Calculated properties

When ErMnCo4 (F-43m) is calculated with PET-OMat-S (machine-learned potential), the volume per atom is 13.7 Å3/atom. When YIn6GaN8 (P3m1) is calculated with DFT (PBEsol), the volume per atom is 15.3 Å3/atom.